Calculated properties

triclinic barium palladium oxide (Ba$_4$Pd$_3$O$_9$) in P1, no. 1 was studied in DFT (r2SCAN), where its energy offset between the first and second valence bands equals 0.00 eV.
Within r²SCAN+rVV10, monoclinic rubidium praseodymium erbium telluride (Rb$_2$PrErTe$_4$) in P2/m, no. 10 is found to have an energy offset between the first and second valence bands of 0.00 eV.
RbCaBiI6 in P312 was studied in r²SCAN+rVV10, where its energy offset between the first and second valence bands equals 0.01 eV.
Within r²SCAN+rVV10, Tl4HoEr3S8 in R-3m is found to have an energy offset between the first and second valence bands of 0.85 eV.
Within DFT (r2SCAN), monoclinic Cd$_2$K$_3$O$_6$Sb in C2/m, no. 12 is found to have an energy offset between the first and second valence bands of 0.02 eV.
monoclinic BCsS$_4$Th in P2$_1$/m, no. 11 was studied in r²SCAN+rVV10, where its energy offset between the first and second valence bands equals 0.03 eV.
Within r²SCAN+rVV10, triclinic C$_9$H$_{13}$NO$_5$ in P$\bar{1}$, no. 2 is found to have an energy offset between the first and second valence bands of 0.07 eV.
Within DFT (r2SCAN), LaIrH6 in R-3m is found to have an energy offset between the first and second valence bands of 0.00 eV.
Within DFT (r2SCAN), cubic Rb$_2$SiF$_6$ (rubidium hexafluorosilicate) in Fm$\bar{3}$m, no. 225 is found to have an energy offset between the first and second valence bands of 0.00 eV.
monoclinic thallium terbium scandium telluride (Tl$_2$TbScTe$_4$) in P2/m, no. 10 was studied in r²SCAN+rVV10, where its energy offset between the first and second valence bands equals 0.92 eV.
Rb6AsP in P-6m2 was studied in r²SCAN+rVV10, where its energy offset between the first and second valence bands equals 0.01 eV.
Within r²SCAN+rVV10, Cs3TlSe3 in C2/m is found to have an energy offset between the first and second valence bands of 0.00 eV.
Within DFT (r2SCAN), trigonal sodium thallium molybdenum oxide (NaTl$_3$Mo$_2$O$_8$) in P$\bar{3}$m1, no. 164 is found to have an energy offset between the first and second valence bands of 0.88 eV.
monoclinic potassium sodium yttrium fluoride (KNaYF$_5$) in C2/c, no. 15 was studied in DFT (r2SCAN), where its energy offset between the first and second valence bands equals 0.00 eV.
Within DFT (r2SCAN), hexagonal WN$_2$ (tungsten dinitride) in P6$_4$22, no. 181 is found to have an energy offset between the first and second valence bands of 0.00 eV.
Within r²SCAN+rVV10, trigonal S$_2$TeTl$_6$ in P31m, no. 157 is found to have an energy offset between the first and second valence bands of 0.21 eV.